Calculated properties

ordered Si$_{0.125}$Ge$_{0.875}$ in #215 / PET-OMAD-S (machine-learned potential) / bulk modulus 67 GPa
2H-carborundum in #186, +4.5% biaxial strain in the (10-10) plane, other dimensions held / PBE / calculated smallest direct gap 3.746 eV; vs experiment: unstrained SiC (cubic, F-43m): smallest direct gap = 6.0 eV (300 K)
MgZnSSe in Pmm2 / PW91 / calculated smallest direct gap 2.010 eV
Ge1 Li2 Zn1 in #216 / PET-OMAD-S (machine-learned potential) / bulk modulus 51 GPa